Calculated properties

According to LDA, the perovskite phase of KTaO3 (stress-free, space group Pm-3m, pseudocubic axes a ≤ b ≤ c) (remark: this method missed its lab check) has a lattice parameter a of 3.957 angstrom, a b lattice parameter of 3.957 angstrom, a c-axis length of 3.957 angstrom and a volume per f.u. of 61.97 Å^3.